First-principles data

BeO (F-43m); HSE06's gap, shifted by Allen-Heine-Cardona theory (r²SCAN) and a learned potential's expansion (of a structure that only it relaxed); band gap at 300 K, with r2SCAN's phonons: 7.91 eV